Simulation summary

## CrFe₂Ni₉ [No. 123], neutral vacancy on the Cr sublattice, supercell size: 48 atoms
DFT-r2SCAN results
mean density of states in a window of roughly ±0.4 eV centred on EF: 0.695 states/eV per atom
spin polarisation in the vicinity of the Fermi level: -17.01 %
total spin moment per cell: 56.55 μ_B
largest on-site spin moment: 3.222 μ_B

## In₂TeSe [No. 164], two-dimensional crystal, number of layers: 1
rMS-RPBEl results
remark: doubtful: it includes the strain energy of another functional's geometry
formation enthalpy: -0.41 eV atom⁻¹

## Ag₂GaS₃ [No. 9], P at the S position (site 3 of 3), on 1 of 24 sublattice sites
DFT-r2SCAN results
mean density of states in a window of roughly ±0.4 eV centred on EF: 0.525 states/eV per atom

## Sc8FeCu2 [C2/m], (110) surface, 13.4 Å film
DFT (LDA) results
mean density of states in a window of roughly ±0.2 eV centred on EF: 1.103 states/eV per atom

## (010) Cd₄S₃Se surface [No. 31], film thickness 14.4 Å
DFT-HSE06 results
calculated lowest direct bandgap: 2.147 eV

## LiB₆C [No. 38], neutral vacancy on the B sublattice (site 2 of 5), supercell size: 64 atoms, reference: pure elements
DFT-PBEsol results
formation energy: 5.45 eV

## Mo4S5Se2Te [Pm], sheet, 3 layers
HISS results
remark: doubtful
hole effective mass (harmonic mean over directions): 0.514 m_0

## In₂PbF₄ [No. 139], two-dimensional crystal, thickness of 4 layers
DFT (LDA) results
electron affinity χ: 3.94 eV

## InAlO₃ [No. 36]
r2SCAN+D3(BJ) results
cell volume per atom: 12.1 Å³/atom

## (001) NbPt₂Pd₆ surface [No. 12], film thickness 11.8 Å
DFT-r2SCAN results
mean density of states in a window of roughly ±0.2 eV centred on EF: 0.888 states/eV per atom

## HfSnPtSe₆ [No. 8], neutral interstitial H, supercell size: 27 atoms, reference: pure elements
DFT (LDA) results
remark: doubtful: it includes the strain energy of another functional's geometry
formation energy: 0.51 eV

## Pt₂AuCu₅ [No. 139], Zn at the Cu position (next to 8 Cu and 4 Pt), on 1 of 20 sublattice sites
r2SCAN+rVV10 results
mean density of states in a window of roughly ±0.4 eV centred on EF: 0.364 states/eV per atom

## Hf2ZrTiSe8 [P2], sheet, 1 layer
DFT (LDA) results
ionization potential: 5.76 eV

## Ir4Pt5 [I4/mmm], (100) surface, 8.2 Å film
DFT-r2SCAN results
mean density of states in a window of roughly ±0.2 eV centred on EF: 1.447 states/eV per atom

## SrY2F8 [C2], (001) surface, 5.1 Å film
TM results
calculated lowest direct bandgap: 6.402 eV

## (101) ZnAl₂Se₄ surface [No. 121], film thickness 14.6 Å
BLYP results
ionization potential: 5.67 eV